First-principles data

r²SCAN with spin–orbit coupling gives Ag4HgGe2S7 (Cc) (remark: The undoped crystal's own electrons and holes change the coefficient by 10 μV/K or more up to 10¹⁹ per cm³ at 900 K, and the second set's often at heavier doping and lower temperature too. Those values, of which some even have their sign reversed, hang on the gap, and on giving electrons and holes the same relaxation time. r2SCAN usually makes a gap too narrow. HSE06 gives these bands a gap of 1.62 eV) an electrical conductivity per relaxation time σ/τ of the undoped material in its most conductive direction at 600 K of 0.0011 ×10¹⁸ per Ω m s, an electrical conductivity per relaxation time σ/τ of the undoped material in its most conductive direction at 900 K of 0.038 ×10¹⁸ per Ω m s, a second-largest eigenvalue of the σ/τ tensor at zero doping and 600 K of 0.00085 ×10¹⁸ per Ω m s, a second-largest eigenvalue of the σ/τ tensor at zero doping and 900 K of 0.029 ×10¹⁸ per Ω m s, a smallest principal value of intrinsic σ/τ at 600 K of 0.00085 ×10¹⁸ per Ω m s and a smallest principal value of intrinsic σ/τ at 900 K of 0.029 ×10¹⁸ per Ω m s.

HSE06 with spin–orbit coupling predicts that Sr4Bi2O (I4mm) has a relaxation-time-normalized electrical conductivity of the undoped crystal parallel to the a axis at 600 K of 0.00072 ×10¹⁸ per Ω m s, a relaxation-time-normalized electrical conductivity of the undoped crystal parallel to the a axis at 900 K of 0.023 ×10¹⁸ per Ω m s, a c-axis electrical conductivity per relaxation time σ/τ of the undoped material at 600 K of 0.00017 ×10¹⁸ per Ω m s and a c-axis electrical conductivity per relaxation time σ/τ of the undoped material at 900 K of 0.0063 ×10¹⁸ per Ω m s.